Simulation summary

Pb2Hg2ZnS5 in No. 119, lattice fixed to that of Cd2Hg2ZnS5 by PBE0 => calculated Eg (direct) 2.263 eV
thortveitite-type Sc2Ge2O7, (100) plane strained biaxially by +3% by HSE06+BSE => binding energy Eb of the lowest-energy direct exciton 0.922 eV, lowest bright exciton energy 5.193 eV, index of refraction n at a wavelength of 589 nm accounting for electron-hole attraction 1.960 [experimental value: unstrained Sc2Ge2O7 (C2/m): refractive index 1.847]